Br trapped at a vacancy of Ni in Ni3Si (space group Pm-3m) was studied in PBEsol on rescaled r²SCAN geometries (remark: not checked against measurements; the small cell strains the interstitial, raising its energy), where its log10 of the vacancies per host atom needed to trap half of the Br (100 °C) equals -63.1, its log10 of the vacancies per host atom needed to trap half of the Br (400 °C) equals -34.9 and its log10 of the vacancies per host atom needed to trap half of the Br (800 °C) equals -21.8.